compound & system & method & remark & net Mo growth per cycle at 200 °C [atoms/nm²] \\
\hline
thermal ALD of Mo on Mo(321) from MoO2I2, then N2H4 & doses: 10 Pa for 2 s then 100 Pa for 10 s, with 5 s purges & a mean-field microkinetic model on rev-vdW-DF2 (worse than guessing on published processes) & this model missed its lab check; every site acts as a step edge in the model; saturation is unsure, as dense layers rebuild the surface; no growth of Mo, with solid MoN favoured; that may be false, as this functional puts deposition too far uphill; not yet steady & 0.023 \\